Simulation summary

Within r2SCAN, the Co_Cu + O_i defect complex in copper (Cu) [Fm-3m] (108-site supercell, 1.91 Å apart, sharing 4 host neighbours, O beside 5 Cu) (remark: a lower filling of the d orbitals may be missing) is found to have a Co magnetic moment of 1.80 μ_B and an O magnetic moment of 0.03 μ_B.
Within r2SCAN, an additional atom of cobalt in niobium diboride (NbB2) [P6/mmm] (having taken the site of one B, which it pushed off) is found to have a Co magnetic moment of 0 μ_B, a defect relaxation volume of 16.1 Å³ and a shortest cobalt-boron distance of 1.91 Å.